First-principles data

compound  space group  theory  calculated gap between filled and empty bands at the mesh's k-points, which can be wider than the band gap (0 if under 0.1 eV) [eV]
Hf8MnCo2Ni  C222  DFT (PBE)  0.00
CrAg2O3  #52  PBE+U  0.00
V3Fe2CGe3  #193  DFT (PBE)  0.00